Computed values

Within r2SCAN+rVV10, the removal of one surface atom as Nb(g) on bare Nb(110) following oxygen adsorption, 9.8 × 10¹⁴ cm⁻² O added (in-plane supercell area: 0.92 nm2) (remark: not checked against measurements; an upper bound) is found to have a removal energy (at the easiest site found, with any ligands taken from the surface) of 6.56 eV.